Simulation summary

- KBe2H5 in C2: HSE06 ΔH_f -0.21 eV/atom
- Ba(OH)2·H2O in #36: r2SCAN+rVV10 ΔH_f -1.63 eV/atom; vs observed: Ba(OH)2(H2O) (phase not stated): formation enthalpy = -299 kcal/mol (298 K)
- Hg3I3P in #6: r2SCAN+rVV10 ΔH_f -0.22 eV/atom
- AuC3CdN3 in #11: r2SCAN ΔH_f 0.35 eV/atom
- Na3O12V5 in #15: r2SCAN ΔH_f -2.54 eV/atom
- I2La in #139: r2SCAN+rVV10 ΔH_f -1.65 eV/atom
- Al3C3Sc in #194: PBE ΔH_f -0.35 eV/atom
- RbKAuAs in Pmmn: r2SCAN+rVV10 ΔH_f -0.59 eV/atom
- CrCs2O3 in #15: r2SCAN+U ΔH_f -1.96 eV/atom
- La4AsP2 in I-42d: r2SCAN ΔH_f -1.53 eV/atom
- Hf2Pd in I4/mcm: PBE ΔH_f -0.44 eV/atom
- Ag6Ca2Zn11 in #166: r2SCAN ΔH_f -0.18 eV/atom
- LiCoCrO4 in Imma: r2SCAN+U ΔH_f -1.80 eV/atom
- FeO6Sb2 in #136: PBE ΔH_f -1.28 eV/atom
- LiLa2H4 in I4/mmm: r2SCAN ΔH_f -0.50 eV/atom
- LiAuC2 in P-6m2: r2SCAN ΔH_f 0.18 eV/atom
- AgLi5O3 in #166: PBE ΔH_f -1.40 eV/atom
- ScNi2Sb in Fm-3m: r2SCAN ΔH_f -0.53 eV/atom
- RbPt4P in P4/n, no spin: r2SCAN ΔH_f -0.24 eV/atom
- C4Gd in #12: r2SCAN ΔH_f -0.15 eV/atom
- K4As2O7Br2 in C2: r2SCAN ΔH_f -1.56 eV/atom
- Au5Ba in #191: r2SCAN ΔH_f -0.49 eV/atom
- RbFePdF6 in P4/nmm: r2SCAN+U ΔH_f -2.35 eV/atom
- AsCo3O8 in #12: r2SCAN+U ΔH_f -1.04 eV/atom